free film of brookite (Pbca) TiO2, with water at a chemical potential of -1.5 eV from a free molecule's energy at 0 K, from bulk and surface energies alone by PBEsol on r²SCAN+rVV10 geometries (remark: the same calculation in r2SCAN+rVV10 missed its lab check; probably wrong, as the bulk phases come out in the wrong order) -> thickness above which it is more stable than the rutile (P42/mnm) phase (at that phase's density) 2.3 nm